Computed values

compound & space group & system & experimental value & method & remark & result \\
\hline
Fe$_{2}$CoNi$_{5}$ & Pmmm, No. 47 & - & - & LDA & doubtful: it includes the strain energy of another functional's geometry & formation energy from the elements -0.06 eV/atom \\
Al4ZrGeS10 & Amm2 & -0.5% biaxial strain in the (100) plane & - & HSE06 & - & calculated direct gap E$_{g}$,dir 1.590 eV \\
NaInAsH & P6$_{3}$mc, No. 186 & - & - & r2SCAN & - & second-order elastic constant C$_{13}$ 16.86 GPa; second-order elastic constant C$_{33}$ 30.84 GPa; second-order elastic constant C$_{44}$ 18.08 GPa; Voigt-Reuss-Hill Poisson ratio ν$_{VRH}$ 0.228; longitudinal sound velocity v$_{l}$ (polycrystalline) 3.756 km s⁻¹; polycrystalline transverse sound velocity 2.231 km s⁻¹ \\
ScInAl$_{2}$O$_{6}$ & P-3m1, No. 164 & - & - & r2SCAN & - & hole effective mass (harmonic mean over directions) 1.589 mₑ \\
NaAlSiO$_{4}$ & I-4, No. 82 & I-4 chemical order, 33% hetero-pairs & - & HSE06 & - & calculated VBM–CBM gap 5.30 eV \\
Pd$_{4}$Au$_{5}$ & I4/mmm, No. 139 & - & - & PBEsol & - & DOS near E$_{F}$ (about ±0.2 eV) 0.550 states/eV per atom \\
In4NSb3 & R3m & at 6 GPa & - & r2SCAN & - & cell volume per atom 27.2 A^3/atom \\
VSe (vanadium(II) selenide) & P6$_{3}$/mmc, No. 194 & biaxial ε$_{∥}$ = -2.4%, (10-10) plane & - & HISS & not the ground state & net magnetic moment μ 1.50 Bohr magnetons per atom \\
Mn$_{5}$FeC$_{2}$ & Pmn2$_{1}$, No. 31 & under 4 GPa & - & LAK & - & calculated VBM–CBM gap 0.00 eV \\
TaIr & Pm-3m, No. 221 & - & - & LDA & - & DOS near E$_{F}$ (about ±0.2 eV) 1.291 states/eV per atom; mean magnitude of the group velocity on the Fermi surface 4.944 10⁵ m/s \\
downeyite (selenious anhydride) & - & under 4.5 GPa & - & DD-RSH-CAM & - & calculated VBM–CBM gap 6.31 eV \\
Li$_{3}$AgY$_{4}$Se$_{8}$ & P-3m1, No. 164 & - & - & LDA & - & calculated direct gap E$_{g}$,dir 0.935 eV \\
ordered GaCl$_{0.5}$Br$_{2.5}$ & Pm, No. 6 & - & - & PET-OMat-S+D3(BJ) (machine-learned potential) & - & formation energy from the elements -1.05 eV/atom \\
Zr$_{4}$Rh$_{4}$Sb$_{3}$As & P-43m, No. 215 & - & - & SevenNet-l3i5 (machine-learned potential) & - & lowest zone-center optical phonon frequency (negative if imaginary) 90.43 cm-1 \\
monoclinic CsZn2I5 & C2 & - & - & AM05 & - & formation energy from the elements -0.96 eV/atom \\
Mn4FeNi3 & Pmmm & - & - & vdW-DF2 & - & net magnetic moment μ 1.96 Bohr magnetons per atom \\
MgCo2Zn3Si2 & P3m1 & on the lattice of MgRh2Zn3Si2 & - & OFR2 & - & DOS near E$_{F}$ (about ±0.2 eV) 0.368 states/eV per atom \\
CSe$_{2}$ (carbon diselenide) & P4$_{2}$/mnm, No. 136 & - & - & LDA & - & cell volume per atom 25.9 A^3/atom \\
C$_{8}$H$_{4}$Cl$_{2}$N$_{2}$ & C2/c, No. 15 & under 2 GPa & - & r²SCAN+D3(BJ) & - & lowest zone-center optical phonon frequency (negative if imaginary) 51.63 cm-1 \\
Mg$_{6}$S$_{5}$Se & C2/m, No. 12 & - & - & PBEsol & without LO-TO splitting & highest optical phonon frequency at Γ 359 cm-1 \\
Hf$_{2}$TiSe$_{3}$Te$_{3}$ & Cm, No. 8 & - & - & PET-MAD-S 1.6 (machine-learned potential) & doubtful: it includes the strain energy of another functional's geometry & formation energy from the elements -1.20 eV/atom \\
Ag$_{5}$SbS$_{4}$ & C2/m, No. 12 & - & Ag5SbS4 (stephanite, Cmc21): density 6.26 g/cm³ & r2SCAN & - & unit cell dimension a 16.05 Å; b-axis lattice constant 3.915 Å; unit cell dimension c 6.585 Å; crystal density 6.513 g/cm^3; avg. NN distance r$_{NN}$ 2.567 Å; interaxial angle β in the conventional cell 103.5 degrees \\
IrCo$_{3}$Ag & R3m, No. 160 & - & - & PBEsol & - & cell volume per atom 12.6 A^3/atom \\
PtTi4Al5 & P4/m & on the lattice of PtNi4Al5 & - & r2SCAN & - & DOS near E$_{F}$ (about ±0.2 eV) 0.465 states/eV per atom \\